{"compound": "Sr5Cd2Se7", "space_group": "C2/m, no. 12", "system": "temperature: 300", "method": "r²SCAN+rVV10", "share of the heat-carrying phonons' scattering that is by four-phonon collisions at 300 K by the Boltzmann equation in r2SCAN [%]": 20, "free path beyond which half of the heat is carried at 300 K by the Boltzmann equation in r2SCAN [nm]": 4.4}
{"compound": "RbAuCl3", "space_group": "C2/m, no. 12", "method": "r²SCAN+rVV10 with independent particles and HSE06's gap, where absorption reaches 1 per μm", "remark": "by direct transitions alone, 0.09 eV above the indirect gap", "photon energy at which absorption reaches 1 per μm [eV]": 0.96}
{"compound": "KCdAs", "space_group": "P4/nmm, no. 129", "method": "HSE06", "calculated band gap [eV]": 0.89}
{"compound": "NaAgTe", "space_group": "Pnma, no. 62", "method": "HSE06", "calculated least direct gap [eV]": 1.20}
{"compound": "Ra2LaTaO6", "space_group": "C2/m, no. 12", "method": "r²SCAN", "highest zone-centre line's slope with pressure [cm⁻¹ per GPa]": 6.52, "highest zone-centre line's Grüneisen parameter": 1.08, "highest Raman-active line's slope with pressure [cm⁻¹ per GPa]": 6.52, "least Grüneisen parameter of a zone-centre line above 50 cm⁻¹": -0.40, "bulk modulus under hydrostatic pressure [GPa]": 130, "highest vibration at Γ, without the longitudinal shift [cm⁻¹]": 787}
{"compound": "PdIn2Te3", "space_group": "P-3m1, no. 164", "method": "PBEsol", "density [g/cm³]": 7.63, "states at Fermi level [per eV per atom]": 0.55}
{"compound": "La3AlO", "space_group": "Pm-3m, no. 221", "method": "PBEsol", "logarithmic mean energy of the phonons that couple [meV]": 13.5, "product of λ and the phonons' mean square energy [meV²]": 97}
{"compound": "CaGeAsBr3", "space_group": "P3m1", "method": "r²SCAN+rVV10", "electron effective mass [electron masses]": 0.15}
{"compound": "SrSn4Te5", "space_group": "I4/m, no. 87", "method": "r²SCAN+rVV10", "volume [Å³ per atom]": 33.0}
{"compound": "Y2CdH2", "space_group": "I4/mmm", "method": "phonons alone in r²SCAN, at 300 K", "mean free path of electrons at 300 K in r2SCAN [nm]": 7.7}
{"compound": "lutetium(III) sulfide (Lu2S3)", "space_group": "Pnma, no. 62", "method": "r²SCAN+rVV10", "formation energy [eV per atom]": -2.31}
{"compound": "BiAsO3", "space_group": "P41, no. 76", "method": "PBEsol", "volume [Å³ per atom]": 14.3}
{"compound": "Ba2PbO3", "space_group": "Immm, no. 71", "method": "r²SCAN+rVV10", "volume [Å³ per atom]": 19.7}
{"compound": "CsAgPbF6", "space_group": "P312", "method": "r²SCAN", "density [g/cm³]": 4.59, "energy above competing phases [meV/atom]": 46, "cohesive energy [eV/atom]": 3.43}
{"compound": "CaHfSiO5", "space_group": "C2/c, no. 15", "method": "r²SCAN", "formation energy [eV per atom]": -3.47}
{"compound": "Ca2Mg3Hg3Sb", "space_group": "P63/mcm", "method": "r²SCAN", "volume [Å³ per atom]": 26.8}
{"compound": "CsCl-type ruthenium monosilicide", "method": "PBEsol", "logarithmic mean energy of the phonons that couple [meV]": 19.6, "product of λ and the phonons' mean square energy [meV²]": 96}
{"compound": "ditantalum nitride (Ta2N)", "space_group": "P-31m, no. 162", "method": "LDA", "depth of absorption at 30.4 nm by TDDFT [nm]": 7.7, "depth of absorption at 58.4 nm by TDDFT [nm]": 7.6, "reflectance at 30.4 nm by TDDFT [%]": 2.61, "reflectance at 58.4 nm by TDDFT [%]": 24.3}
{"compound": "CaPdGa3", "space_group": "Cmcm, no. 63", "method": "r²SCAN", "formation energy [eV per atom]": -0.65}
{"compound": "LiLuCl4", "space_group": "P2/c, no. 13", "method": "r²SCAN+D4", "volume [Å³ per atom]": 23.6}
{"compound": "Zr4P3Te2", "space_group": "P-3m1, no. 164", "method": "r²SCAN+rVV10", "highest plasma frequency of any direction [eV]": 4.30, "difference between the highest and the lowest plasma frequency [eV]": 2.91}
{"compound": "scandium oxychloride (ScOCl)", "space_group": "Pmmn, no. 59", "method": "r²SCAN", "volume [Å³ per atom]": 19.2}
{"compound": "tin(II) sulfide (SnS)", "space_group": "R3, no. 146", "lab value": "SnS (herzenbergite, Pnma): formation enthalpy = -24 kcal/mol, or -0.52 eV/atom", "method": "r²SCAN", "formation energy [eV per atom]": -0.45}
{"compound": "Ga4As3SCl", "space_group": "Pmn21, no. 31", "method": "DD-RSH-CAM with spin-orbit coupling", "calculated band gap [eV]": 1.81}
{"compound": "Ni4BeB4", "space_group": "Immm", "method": "a learned potential, quasi-harmonic to first order, on a structure that the potential relaxed and DFT didn't", "thermal expansion along c at 300 K by a learned potential [10⁻⁶/K]": 3.4}
{"compound": "NiCrF6", "space_group": "R-3, no. 148", "method": "r²SCAN+U", "density [g/cm³]": 4.00, "energy above competing phases [meV/atom]": -33}
{"compound": "ScMgIn4", "space_group": "P4/mmm, no. 123", "method": "PBE", "formation energy [eV per atom]": -0.23}
{"compound": "KNaTlPO4", "space_group": "P21/m", "method": "r²SCAN", "density [g/cm³]": 4.83, "energy above competing phases [meV/atom]": 5, "cohesive energy [eV/atom]": 4.49}
{"compound": "CaPt3As", "space_group": "P4/nmm, no. 129", "method": "r²SCAN with the coupling to phonons", "Sommerfeld coefficient γ in r2SCAN [mJ/(mol K²)]": 12.62}
{"compound": "SrCS3", "space_group": "R3c, no. 161", "method": "the Bethe-Salpeter equation (on r²SCAN's bands)", "binding energy of the lowest singlet exciton by the Bethe-Salpeter equation [eV]": 0.588, "separation of the lowest singlet from the first that isn't dark [meV]": 433, "height of the lowest singlet exciton above the lowest triplet [meV]": 143.3}
{"compound": "ThCo2H6", "space_group": "P6/mmm, no. 191", "method": "r²SCAN", "volume [Å³ per atom]": 7.9}
{"compound": "KHoTi2O6", "space_group": "Pbcm, no. 57", "method": "r²SCAN", "remark": "4f moments left out", "magnetic moment [μB per atom]": 0.00}